Kr–W pair (neutral atoms, isolated), zero of energy at infinitely separated atoms, lowest electronic state obtained; scalar-relativistic MP2 (remark: not checked against measurements); interaction energy at a separation of 0.6 Å: 1644.1 eV; interaction energy at a separation of 0.7 Å: 925.2 eV; interaction energy at a separation of 0.8 Å: 555.7 eV; interaction energy at a separation of 0.9 Å: 346.4 eV; interaction energy at a separation of 1 Å: 221.0 eV
Cr–Hf pair (neutral atoms, isolated), zero of energy at infinitely separated atoms, lowest electronic state obtained; scalar-relativistic MP2 (remark: not checked against measurements; lacks spin-orbit coupling, which matters here); interaction energy at a separation of 1 Å: 113.0 eV; interaction energy at a separation of 1.1 Å: 64.16 eV; interaction energy at a separation of 2 Å: 0.369 eV
Si–Te pair (neutral atoms, isolated), zero of energy at infinitely separated atoms, lowest electronic state obtained; scalar-relativistic LDA (remark: not checked against measurements); interaction energy at a separation of 1.2 Å: 53.29 eV; interaction energy at a separation of 1.3 Å: 35.05 eV; interaction energy at a separation of 1.4 Å: 22.05 eV; interaction energy at a separation of 1.5 Å: 12.73 eV; interaction energy at a separation of 1.6 Å: 6.148 eV; interaction energy at a separation of 1.8 Å: -1.488 eV
Kr–Cs pair (neutral atoms, isolated), zero of energy at infinitely separated atoms, lowest electronic state obtained; scalar-relativistic LDA (remark: not checked against measurements); interaction energy at a separation of 1.3 Å: 90.61 eV; interaction energy at a separation of 1.4 Å: 65.50 eV; interaction energy at a separation of 1.5 Å: 47.83 eV; interaction energy at a separation of 1.6 Å: 34.99 eV; interaction energy at a separation of 1.8 Å: 18.87 eV; interaction energy at a separation of 2 Å: 10.11 eV
F–Cr pair (neutral atoms, isolated), zero of energy at infinitely separated atoms, lowest electronic state obtained; scalar-relativistic CCSD(T) (remark: not checked against measurements; less sure, as one determinant describes the pair poorly); interaction energy at a separation of 0.2 Å: 4407.7 eV
an isolated pair of neutral Fe and Te atoms, lowest electronic state found, relative to the separate atoms; scalar-relativistic CCSD(T) (remark: not checked against measurements; less sure, as one determinant describes the pair poorly); interaction energy at a separation of 1.1 Å: 104.2 eV; interaction energy at a separation of 1.2 Å: 66.78 eV
Mn–Ta pair (neutral atoms, isolated), zero of energy at infinitely separated atoms, lowest electronic state obtained; scalar-relativistic MP2 (remark: not checked against measurements); interaction energy at a separation of 0.4 Å: 4513.6 eV; interaction energy at a separation of 0.45 Å: 3130.1 eV; interaction energy at a separation of 0.5 Å: 2230.3 eV; interaction energy at a separation of 0.6 Å: 1197.7 eV; interaction energy at a separation of 0.7 Å: 655.3 eV; interaction energy at a separation of 0.8 Å: 359.4 eV
single gas-phase pair of neutral Ar atoms, zero of energy at infinitely separated atoms, lowest electronic state obtained; scalar-relativistic ωB97M-V (remark: the same calculation in r2SCAN missed its lab check on noble gases' repulsion below 80 eV); interaction energy at a separation of 1.6 Å: 15.79 eV; interaction energy at a separation of 1.8 Å: 8.594 eV; interaction energy at a separation of 2 Å: 4.506 eV; interaction energy at a separation of 2.2 Å: 2.282 eV; interaction energy at a separation of 2.4 Å: 1.115 eV; interaction energy at a separation of 2.6 Å: 0.522 eV
Al–K pair (neutral atoms, isolated), zero of energy at infinitely separated atoms, lowest electronic state obtained; scalar-relativistic PBE0 (remark: not checked against measurements); interaction energy at a separation of 0.4 Å: 1163.7 eV; interaction energy at a separation of 0.45 Å: 843.7 eV; interaction energy at a separation of 0.5 Å: 623.8 eV; interaction energy at a separation of 0.6 Å: 365.8 eV; interaction energy at a separation of 0.7 Å: 233.5 eV; interaction energy at a separation of 0.8 Å: 159.5 eV
As–Cs pair (neutral atoms, isolated), zero of energy at infinitely separated atoms, lowest electronic state obtained; scalar-relativistic Hartree-Fock (remark: not checked against measurements); interaction energy at a separation of 1.3 Å: 72.79 eV; interaction energy at a separation of 1.4 Å: 50.84 eV; interaction energy at a separation of 1.5 Å: 35.53 eV; interaction energy at a separation of 1.6 Å: 24.89 eV; interaction energy at a separation of 1.8 Å: 12.50 eV; interaction energy at a separation of 2 Å: 6.668 eV
Li–Be pair (neutral atoms, isolated), zero of energy at infinitely separated atoms, lowest electronic state obtained; scalar-relativistic CCSD(T) (remark: not checked against measurements); interaction energy at a separation of 1.2 Å: 5.700 eV; interaction energy at a separation of 1.3 Å: 4.360 eV; interaction energy at a separation of 1.4 Å: 3.266 eV; interaction energy at a separation of 1.5 Å: 2.394 eV; interaction energy at a separation of 1.6 Å: 1.720 eV; interaction energy at a separation of 1.8 Å: 0.853 eV
an isolated pair of neutral He and Zn atoms, lowest electronic state found, relative to the separate atoms; scalar-relativistic PBE0 (remark: not checked against measurements); interaction energy at a separation of 2 Å: 0.636 eV; interaction energy at a separation of 2.2 Å: 0.376 eV; interaction energy at a separation of 2.4 Å: 0.218 eV; interaction energy at a separation of 2.6 Å: 0.123 eV; interaction energy at a separation of 2.8 Å: 0.067 eV; interaction energy at a separation of 3 Å: 0.035 eV
Sc–Mo pair (neutral atoms, isolated), zero of energy at infinitely separated atoms, lowest electronic state obtained; scalar-relativistic ωB97M-V (remark: not checked against measurements); interaction energy at a separation of 2 Å: -0.667 eV
an isolated pair of neutral N and Hg atoms, lowest electronic state found, relative to the separate atoms; scalar-relativistic MP2 (remark: not checked against measurements); interaction energy at a separation of 0.2 Å: 8790.2 eV; interaction energy at a separation of 0.25 Å: 5452.4 eV; interaction energy at a separation of 0.3 Å: 3555.2 eV; interaction energy at a separation of 0.35 Å: 2391.0 eV; interaction energy at a separation of 0.4 Å: 1668.6 eV; interaction energy at a separation of 0.45 Å: 1202.1 eV
an isolated pair of neutral Be and Tl atoms, lowest electronic state found, relative to the separate atoms; scalar-relativistic Hartree-Fock (remark: not checked against measurements); interaction energy at a separation of 0.45 Å: 741.7 eV; interaction energy at a separation of 0.5 Å: 551.3 eV; interaction energy at a separation of 0.6 Å: 325.3 eV
an isolated pair of neutral Ru atoms, lowest electronic state found, relative to the separate atoms; scalar-relativistic ωB97M-V (remark: not checked against measurements); interaction energy at a separation of 0.3 Å: 11342.0 eV; interaction energy at a separation of 0.35 Å: 7794.9 eV; interaction energy at a separation of 0.4 Å: 5390.5 eV; interaction energy at a separation of 0.45 Å: 3806.1 eV; interaction energy at a separation of 0.5 Å: 2780.2 eV; interaction energy at a separation of 0.6 Å: 1583.0 eV
K–Cd pair (neutral atoms, isolated), zero of energy at infinitely separated atoms, lowest electronic state obtained; scalar-relativistic r²SCAN (remark: not checked against measurements); interaction energy at a separation of 2 Å: 4.657 eV; interaction energy at a separation of 2.2 Å: 2.730 eV; interaction energy at a separation of 2.4 Å: 1.588 eV; interaction energy at a separation of 2.6 Å: 0.851 eV; interaction energy at a separation of 2.8 Å: 0.403 eV; interaction energy at a separation of 3 Å: 0.134 eV
Pd–Os pair (neutral atoms, isolated), zero of energy at infinitely separated atoms, lowest electronic state obtained; scalar-relativistic ωB97M-V (remark: not checked against measurements; lacks spin-orbit coupling, which matters here); interaction energy at a separation of 1.8 Å: 4.157 eV; interaction energy at a separation of 2 Å: 0.141 eV; interaction energy at a separation of 2.2 Å: -1.264 eV
an isolated pair of neutral Mg and Zn atoms, lowest electronic state found, relative to the separate atoms; scalar-relativistic r²SCAN (remark: not checked against measurements); interaction energy at a separation of 0.2 Å: 6885.1 eV; interaction energy at a separation of 0.25 Å: 4387.0 eV; interaction energy at a separation of 0.3 Å: 2868.9 eV; interaction energy at a separation of 0.35 Å: 1940.6 eV; interaction energy at a separation of 0.4 Å: 1355.8 eV; interaction energy at a separation of 0.45 Å: 973.1 eV
Kr–Ru pair (neutral atoms, isolated), zero of energy at infinitely separated atoms, lowest electronic state obtained; scalar-relativistic MP2 (remark: not checked against measurements; less sure, as one determinant describes the pair poorly); interaction energy at a separation of 2.2 Å: 0.973 eV
an isolated pair of neutral F and Mg atoms, lowest electronic state found, relative to the separate atoms; scalar-relativistic CCSD(T) (remark: not checked against measurements; the basis may hold a barely bound electron too tightly); interaction energy at a separation of 0.125 Å: 5766.8 eV
Ge–Re pair (neutral atoms, isolated), zero of energy at infinitely separated atoms, lowest electronic state obtained; scalar-relativistic LDA (remark: not checked against measurements; lacks spin-orbit coupling, which matters here); interaction energy at a separation of 1.6 Å: 7.653 eV; interaction energy at a separation of 1.8 Å: -0.441 eV; interaction energy at a separation of 2 Å: -3.569 eV; interaction energy at a separation of 2.2 Å: -4.364 eV
Si–Tl pair (neutral atoms, isolated), zero of energy at infinitely separated atoms, lowest electronic state obtained; scalar-relativistic ωB97M-V (remark: not checked against measurements); interaction energy at a separation of 0.25 Å: 10550.9 eV; interaction energy at a separation of 0.3 Å: 6774.0 eV; interaction energy at a separation of 0.35 Å: 4572.1 eV; interaction energy at a separation of 0.4 Å: 3192.7 eV; interaction energy at a separation of 0.45 Å: 2276.2 eV; interaction energy at a separation of 0.5 Å: 1654.6 eV
O–Ru pair (neutral atoms, isolated), zero of energy at infinitely separated atoms, lowest electronic state obtained; scalar-relativistic Hartree-Fock (remark: not checked against measurements); interaction energy at a separation of 0.15 Å: 11505.3 eV; interaction energy at a separation of 0.2 Å: 6740.7 eV; interaction energy at a separation of 0.25 Å: 4211.7 eV; interaction energy at a separation of 0.3 Å: 2744.1 eV; interaction energy at a separation of 0.35 Å: 1864.1 eV; interaction energy at a separation of 0.4 Å: 1316.8 eV
He–Re pair (neutral atoms, isolated), zero of energy at infinitely separated atoms, lowest electronic state obtained; scalar-relativistic PBE0 (remark: not checked against measurements); interaction energy at a separation of 0.1 Å: 9245.1 eV; interaction energy at a separation of 0.125 Å: 6318.4 eV; interaction energy at a separation of 0.15 Å: 4513.8 eV; interaction energy at a separation of 0.2 Å: 2500.8 eV; interaction energy at a separation of 0.25 Å: 1518.0 eV; interaction energy at a separation of 0.3 Å: 992.1 eV
Nb–Cs pair (neutral atoms, isolated), zero of energy at infinitely separated atoms, lowest electronic state obtained; scalar-relativistic CCSD(T) (remark: not checked against measurements); interaction energy at a separation of 0.8 Å: 650.9 eV; interaction energy at a separation of 0.9 Å: 420.3 eV; interaction energy at a separation of 1 Å: 280.4 eV; interaction energy at a separation of 1.1 Å: 189.8 eV; interaction energy at a separation of 1.2 Å: 129.2 eV; interaction energy at a separation of 1.3 Å: 89.01 eV
Fe–I pair (neutral atoms, isolated), zero of energy at infinitely separated atoms, lowest electronic state obtained; scalar-relativistic LDA (remark: not checked against measurements); interaction energy at a separation of 0.7 Å: 647.5 eV; interaction energy at a separation of 0.8 Å: 398.6 eV; interaction energy at a separation of 0.9 Å: 251.8 eV; interaction energy at a separation of 1 Å: 158.1 eV; interaction energy at a separation of 1.1 Å: 98.75 eV; interaction energy at a separation of 1.2 Å: 63.19 eV
He–Cd pair (neutral atoms, isolated), zero of energy at infinitely separated atoms, lowest electronic state obtained; scalar-relativistic MP2 (remark: not checked against measurements); interaction energy at a separation of 2.2 Å: 0.516 eV; interaction energy at a separation of 2.4 Å: 0.295 eV; interaction energy at a separation of 2.6 Å: 0.165 eV; interaction energy at a separation of 2.8 Å: 0.088 eV; interaction energy at a separation of 3 Å: 0.045 eV; interaction energy at a separation of 3.25 Å: 0.017 eV
Cu–Ga pair (neutral atoms, isolated), zero of energy at infinitely separated atoms, lowest electronic state obtained; scalar-relativistic LDA (remark: not checked against measurements); interaction energy at a separation of 0.6 Å: 766.7 eV; interaction energy at a separation of 0.7 Å: 448.2 eV; interaction energy at a separation of 0.8 Å: 265.8 eV; interaction energy at a separation of 0.9 Å: 160.5 eV; interaction energy at a separation of 1 Å: 95.84 eV; interaction energy at a separation of 1.1 Å: 57.14 eV
Zn–Sr pair (neutral atoms, isolated), zero of energy at infinitely separated atoms, lowest electronic state obtained; scalar-relativistic LDA (remark: not checked against measurements); interaction energy at a separation of 3.25 Å: -0.189 eV; interaction energy at a separation of 3.5 Å: -0.230 eV
Mn–Nb pair (neutral atoms, isolated), zero of energy at infinitely separated atoms, lowest electronic state obtained; scalar-relativistic r²SCAN (remark: not checked against measurements); interaction energy at a separation of 0.6 Å: 942.6 eV; interaction energy at a separation of 0.7 Å: 525.4 eV; interaction energy at a separation of 0.8 Å: 289.1 eV; interaction energy at a separation of 0.9 Å: 162.9 eV; interaction energy at a separation of 1 Å: 93.29 eV; interaction energy at a separation of 1.1 Å: 53.14 eV
an isolated pair of neutral Zr and Ba atoms, lowest electronic state found, relative to the separate atoms; scalar-relativistic ωB97M-V (remark: not checked against measurements); interaction energy at a separation of 0.35 Å: 8508.4 eV; interaction energy at a separation of 0.4 Å: 5845.8 eV; interaction energy at a separation of 0.45 Å: 4203.0 eV; interaction energy at a separation of 0.5 Å: 3123.2 eV; interaction energy at a separation of 0.6 Å: 1794.4 eV; interaction energy at a separation of 0.7 Å: 1047.0 eV